a free-standing (100) film of 6 cation layers cut from non-polar orthorhombic (Pbcn) HfO2, indexed on a 4.9 × 5.7 × 5.2 Å cell, with 1 × (O replaced by 2 F) on each face per 30 Å² cell
functional: r2SCAN+rVV10
remark: not checked against measurements
percent change in the distance between cation planes 1 and 2 with respect to the bulk (counting inward from each surface and averaging the two): 0.2 %
percent change in the distance between cation planes 2 and 3 with respect to the bulk (counting inward from each surface and averaging the two): 0.1 %
percent change in the distance between cation planes 3 and 4 with respect to the bulk (counting inward from each surface and averaging the two): -0.1 %

unsupported (111) nanosheet comprising 5 cationic layers of m-ZrO2 (P21/c), 1 H2O adsorbed on each surface per 49 Å² cell
functional: r2SCAN+rVV10
remark: not checked against measurements
percent change in the distance between cation planes 1 and 2 with respect to the bulk (counting inward from each surface and averaging the two): 0.2 %
percent change in the distance between cation planes 2 and 3 with respect to the bulk (counting inward from each surface and averaging the two): 0.3 %

Pca2_1 Hf0.5Zr0.5O2 (110) slab in vacuum (8 cation layers), P ∥ c, alternating Hf/Zr planes, ε_biaxial = -1.5%, clean
functional: r2SCAN+rVV10
remark: this method missed its lab check
percent change in the distance between cation planes 1 and 2 with respect to the bulk (counting inward from each surface and averaging the two): -16.5 %
percent change in the distance between cation planes 2 and 3 with respect to the bulk (counting inward from each surface and averaging the two): 7.5 %
percent change in the distance between cation planes 3 and 4 with respect to the bulk (counting inward from each surface and averaging the two): -5.2 %
percent change in the distance between cation planes 4 and 5 with respect to the bulk (counting inward from each surface and averaging the two): 3.0 %

anatase TiO2 (100) (bulk I41/amd, free-standing slab, 8 cation layers), pristine surfaces, ε_biaxial = +2%
functional: r2SCAN+rVV10
remark: this method missed its lab check
percent change in the distance between cation planes 1 and 2 with respect to the bulk (counting inward from each surface and averaging the two): -16.4 %
percent change in the distance between cation planes 2 and 3 with respect to the bulk (counting inward from each surface and averaging the two): 14.4 %
percent change in the distance between cation planes 3 and 4 with respect to the bulk (counting inward from each surface and averaging the two): -10.5 %
percent change in the distance between cation planes 4 and 5 with respect to the bulk (counting inward from each surface and averaging the two): 9.9 %

a free-standing (0001) film of 3 cation layers cut from wurtzite (P63mc) GaN, bare, faces named by its polarization as cut
functional: r2SCAN+rVV10
remark: this method missed its lab check; the film left that phase as it relaxed, and what it became depends on the search
percentage change from bulk in the separation of cation layers 1 and 2 (labelled from the positively polarised face): -5.4 %
percentage change from bulk in the separation of cation layers 2 and 3 (labelled from the positively polarised face): -5.4 %